Calculations on Ca1 Ge1 Se2 (Pm, no. 6) with r2SCAN+rVV10 yield a spontaneous electric polarisation (P_s) of 40.0 μC/cm², a ferroelectric switching barrier (upper bound) of 33.4 meV atom⁻¹, a polar well depth ΔE per atom (upper bound) of 33.4 meV atom⁻¹, an upper limit of the intrinsic coercive field of 9.2 MV/cm and an E_nonpolar − E_polar of 33.4 meV atom⁻¹.